Calculated properties

[HISS] Hf_Zn with added H near the a-Al2O3/a-InGaZn4O7 interface, within non-crystalline InGaZn4O7, 2.3 Å from interface no. 1 (remark: one site in one model; a metastable level in HSE06; the same calculation in HSE06 missed its lab check): +2/+1 CTL referenced to the VBM of amorphous InGaZn4O7 = 2.28 eV
[HSE06] vacant Zn site holding 2 added H near the interface between amorphous HfO2 and the amorphous InGaZn4O7 beneath it, within non-crystalline InGaZn4O7, 2.2 Å from interface no. 1 (remark: one site in one model; the glass itself may hold the carrier; the passivant doesn't stay bonded at the defect; the defect moves or rebonds away from this site; includes a wider rearrangement of the stack; this method missed its lab check): +4/+3 CTL referenced to the VBM of amorphous InGaZn4O7 = 0.52 eV, +3/0 CTL referenced to the VBM of amorphous InGaZn4O7 = 1.49 eV